We ran r²SCAN on grain boundary diffusion of Cu along the Σ3(112)[1-10] symmetric tilt boundary of fcc Rh (remark: this method missed its lab check) and found that its Q = E_f + E_m along [1-10] (E_f = 0 if no defect must form) is 2.45 eV, its Q = E_f + E_m along [11-1] (E_f = 0 if no defect must form) is 2.52 eV, its minimum activation energy over directions, referenced to bulk diffusion is -0.99 eV and its difference between grain-boundary and bulk activation energies plus segregation energy (lowest-barrier direction) is -1.14 eV.
We ran r²SCAN on Mg diffusion in bulk Ru (remark: this method missed its lab check) and found that its sum of migration energy and any defect formation energy is 4.90 eV.
We ran r²SCAN on Cl diffusion along the Σ17 (410)[001] symmetric tilt grain boundary in fcc Cu (remark: this method missed its lab check; may depend on the cell's width) and found that its Q = E_f + E_m along [001] (E_f = 0 if no defect must form) is 1.24 eV, its minimum activation energy over directions, referenced to bulk diffusion is -0.20 eV and its difference between grain-boundary and bulk activation energies plus segregation energy (lowest-barrier direction) is -1.82 eV.
When grain-boundary diffusion of N in the Σ9 (221)[1-10] symmetric tilt boundary of bcc Mo is calculated with GGA-PBEsol (remark: the same calculation in r2SCAN missed its lab check), the Q = E_f + E_m along [1-10] (E_f = 0 if no defect must form) is 1.41 eV, the Q = E_f + E_m along [11-4] (E_f = 0 if no defect must form) is 2.22 eV, the minimum activation energy over directions, referenced to bulk diffusion is 0.62 eV and the difference between grain-boundary and bulk activation energies plus segregation energy (lowest-barrier direction) is -1.73 eV.